| formula | symmetry | functional | magnetic moment [μ_B/atom] |
|---|---|---|---|
| La₃CdN | #221 | r2SCAN+rVV10 | 0.00 |